Calculated properties

crystal & symmetry & functional & computed band gap [eV] \\
\hline
KAgMgSnO4 & P2_1/c & HSEsol & 2.84 \\